With SCAN, we obtain for the (11-20) surface of KO3Br (R3m) (12.1 Å film) an E<sub>vac</sub> − E<sub>VBM</sub> of 6.9 eV.